Calculated properties

formula & symmetry & method & mean atomic volume [Å³ per atom] \\
\hline
MgHgS$_2$ & #166 & r2SCAN & 24.1 \\
Ga$_2$Al$_2$P$_3$Sb & #160 & r2SCANh & 22.3 \\